{"compound": "W-substitutional Lu in freestanding ML 2H-WSe2", "method": "dielectric-dependent range-separated hybrid r2SCAN", "remark": "a further charge may be stable", "preferred charge state when the Fermi level lies at the middle of the band gap [e]": -1, "most positive thermodynamically stable charge [e]": 1, "minimum stable charge state [e]": -2}